First-principles data

At the HSE06 hybrid DFT level, RbAlP (C2/m) (+0.8% uniaxial strain along [010]) shows a maximum first-shell bond length around rubidium of 3.987 Å and a mean transverse strain ε_trans of -0.183 %.